First-principles data

Task: estimate the hybrid DFT (HSE06) result for HfNbCN (space group #123).
Answer: density of states within about 0.2 eV of the Fermi energy 0.289 states/eV per atom and average band velocity magnitude at EF 9.803 10⁵ m/s

Q: What does DFT (PBEsol) give for Ta3Mo (space group Immm)?
A: The density of states within about 0.2 eV of the Fermi energy is 0.928 states/eV per atom and the average band velocity magnitude at EF is 4.812 10⁵ m/s.

Q: What does DFT (PBEsol) give for PdNiSb (space group #216)?
A: The density of states within about 0.2 eV of the Fermi energy is 0.638 states/eV per atom, the average band velocity magnitude at EF is 6.734 10⁵ m/s, the Drude plasma energy ħω_p averaged over directions is 6.909 eV and the ρ × λ (directional average) is 7.237 10⁻¹⁶ Ω m².

Q: What does DFT (LDA) give for Fe2Pd3Au (space group #123)?
A: The density of states within about 0.2 eV of the Fermi energy is 0.673 states/eV per atom, the spin polarization near EF is -50.84 % and the maximum atom-resolved spin moment is 2.773 Bohr magnetons.

Q: What does BLYP give for VMo7 (space group #123)?
A: The density of states within about 0.2 eV of the Fermi energy is 0.634 states/eV per atom.

Q: What does DFT (PBEsol) give for NbNi6Al (space group #187)?
A: The density of states within about 0.2 eV of the Fermi energy is 0.424 states/eV per atom, the G_VRH is 91.32 GPa, the E_Hill is 240.6 GPa, the C11 is 363.2 GPa, the C12 is 162.8 GPa and the C13 is 129.6 GPa.

Task: estimate the mBEEF result for PtAu2In (space group #119).
Answer: density of states within about 0.2 eV of the Fermi energy 0.292 states/eV per atom and average band velocity magnitude at EF 9.694 10⁵ m/s

Q: What does hybrid DFT (HSE06) give for ZrNiCuAl (space group #216)?
A: The density of states within about 0.2 eV of the Fermi energy is 0.279 states/eV per atom and the average band velocity magnitude at EF is 5.142 10⁵ m/s.

Q: What does vdW-DF3-opt1 give for TiZrSn2As2 (space group #99)?
A: The density of states within about 0.2 eV of the Fermi energy is 0.488 states/eV per atom.

Q: What does HISS give for AgInSn2 (space group #123)?
A: The density of states within about 0.2 eV of the Fermi energy is 0.329 states/eV per atom, the average band velocity magnitude at EF is 10.88 10⁵ m/s, the G_VRH is 9.31 GPa, the E_Hill is 26.30 GPa, the C11 is 70.55 GPa and the C12 is 41.01 GPa.

Q: What does SCAN give for Ca2CdNSb (space group #123)?
A: The density of states within about 0.2 eV of the Fermi energy is 0.101 states/eV per atom.

Q: What does revTPSS give for ScRhPt2 (space group #123) (uniaxial [100] strain of +1%)?
A: The density of states within about 0.2 eV of the Fermi energy is 0.803 states/eV per atom, the average band velocity magnitude at EF is 4.365 10⁵ m/s, the E(ε) − E(0) is 0.932 meV/atom and the σ (uniaxial, tension positive) is 2.205 GPa.

Q: What does hybrid DFT (HSE06) give for Ta2TiWC3 (space group #160)?
A: The density of states within about 0.2 eV of the Fermi energy is 0.343 states/eV per atom.

Q: What does BEEF-vdW give for RuW3CN3 (space group #187)?
A: The density of states within about 0.2 eV of the Fermi energy is 0.577 states/eV per atom.

Q: What does DFT (PBEsol) give for tetragonal Pt2Si (+1.8% [110]/[001] shear strain)?
A: The density of states within about 0.2 eV of the Fermi energy is 0.249 states/eV per atom, the average band velocity magnitude at EF is 10.44 10⁵ m/s, the E(ε) − E(0) is 1.003 meV/atom and the shear stress σs is 1.127 GPa.

Q: What does hybrid DFT (HSE06) give for Pt4CuAl3 (space group #123) (lattice parameters set to Ni4CuAl3 values)?
A: The density of states within about 0.2 eV of the Fermi energy is 0.251 states/eV per atom.

Q: What does vdW-DF-cx give for Ag4CaBi2 (space group #166)?
A: The density of states within about 0.2 eV of the Fermi energy is 0.192 states/eV per atom.

Q: What does BEEF-vdW give for Rh2PdZn3 (space group #123) (under 4 GPa pressure)?
A: The density of states within about 0.2 eV of the Fermi energy is 0.419 states/eV per atom.

Q: What does HSE03 give for Rh2MgIn (space group #123)?
A: The density of states within about 0.2 eV of the Fermi energy is 0.282 states/eV per atom and the average band velocity magnitude at EF is 7.335 10⁵ m/s.

Task: estimate the DFT (r2SCAN) result for PdB (space group #63) (lattice parameters set to NiB values).
Answer: density of states within about 0.2 eV of the Fermi energy 0.203 states/eV per atom and average band velocity magnitude at EF 7.390 10⁵ m/s

Task: estimate the DFT (r2SCAN) result for Ag5Al (space group #123) (+1.5% axial strain along [100] at fixed cross-section).
Answer: density of states within about 0.2 eV of the Fermi energy 0.275 states/eV per atom, E(ε) − E(0) 1.805 meV/atom and σ (uniaxial, tension positive) 2.081 GPa

Task: estimate the DFT (PBEsol) result for BaNi2P2 (space group I4/mmm) (at 1.5 GPa).
Answer: density of states within about 0.2 eV of the Fermi energy 0.727 states/eV per atom

Task: estimate the optB88-vdW result for WNi4 (space group #87) (uniaxial [100] strain of +1%).
Answer: density of states within about 0.2 eV of the Fermi energy 0.905 states/eV per atom

Task: estimate the WC result for Ga2Al3N3P2 (space group #160) (under 2.5 GPa pressure).
Answer: density of states within about 0.2 eV of the Fermi energy 0.097 states/eV per atom

Task: estimate the DFT (PBEsol) result for LaZn3 (space group #59).
Answer: density of states within about 0.2 eV of the Fermi energy 0.701 states/eV per atom, G_VRH 26.89 GPa, E_Hill 71.42 GPa, νH 0.328, aggregate compressional wave velocity VP 3.890 km s⁻¹ and polycrystalline transverse sound velocity 1.968 km s⁻¹

Task: estimate the DFT (r2SCAN) result for Pd4Si (space group #65).
Answer: density of states within about 0.2 eV of the Fermi energy 0.384 states/eV per atom, Drude plasma energy ħω_p averaged over directions 5.416 eV and ρ × λ (directional average) 11.84 10⁻¹⁶ Ω m²

Task: estimate the DFT (PBEsol) result for SrZn4Si3 (space group #123) (lattice parameters set to CaZn4Si3 values).
Answer: density of states within about 0.2 eV of the Fermi energy 0.214 states/eV per atom

Q: What does DFT (r2SCAN) give for Sc2Ru2Al (space group #71) (+1.6% (001) biaxial strain, out-of-plane dimension fixed)?
A: The density of states within about 0.2 eV of the Fermi energy is 0.617 states/eV per atom, the E(ε) − E(0) is 9.455 meV/atom and the mean in-plane stress σ∥ (positive = tensile) is 5.212 GPa.

Task: estimate the AM05 result for SbRh3 (space group #221) (lattice parameters set to VRh3 values).
Answer: density of states within about 0.2 eV of the Fermi energy 0.549 states/eV per atom and average band velocity magnitude at EF 3.558 10⁵ m/s

Q: What does hybrid DFT (HSE06) give for La3PS2 (space group #71) (lattice parameters set to Y3PS2 values)?
A: The density of states within about 0.2 eV of the Fermi energy is 0.289 states/eV per atom.

Q: What does HSE12s give for SrPdZn4 (space group P-6m2)?
A: The density of states within about 0.2 eV of the Fermi energy is 0.458 states/eV per atom.

Q: What does DFT (r2SCAN) give for Al2BiSbTe4 (space group #10) (under 3 GPa pressure)?
A: The density of states within about 0.2 eV of the Fermi energy is 0.435 states/eV per atom.